First-principles data

According to EAM (force field), Ti<sub>2</sub>W<sub>3</sub> in R-3m, rhombohedral ((0001) in-plane biaxial strain of +3%) (remark: without LO-TO splitting) has a maximum zone-center phonon frequency (no LO-TO splitting) of 292 cm⁻¹.